CrTi2O6 (C2/m), transition: Curie; r²SCAN+U fit to orders, Monte Carlo; Curie temperature by the fit to orders 87 K
PbGeF8 (C2/m); DFT (r2SCAN); density 5.19 g/cm³; energy above competing phases 4 meV/atom; cohesive energy 3.66 eV/atom